Within MACE-MPA-0 (machine-learned potential), NiPdGe2 [P21/m] ((1,1) superlattice) is found to have a ΔEf of -0.37 eV per atom.

Within WC, BaAsBr [Cc] (remark: doubtful: it includes the strain energy of another functional's geometry) is found to have a ΔEf of -1.19 eV per atom.